## (001) Ti5NbCo6 surface in Immm, 11.7 Å thin film
HSE06 results
density of states within about 0.2 eV of the Fermi level: 0.654 states/eV per atom

## Na4Ag2SbBi in Amm2
BEEF-vdW results
formation energy: -0.32 eV per atom

## (010) Ag3AuS2 surface in Ibam, 12.7 Å thin film
PBEsol results
electron affinity: 3.96 eV

## Sc4RuPd3 in P4/mmm
PBEsol results
volume: 17.0 Å³ per atom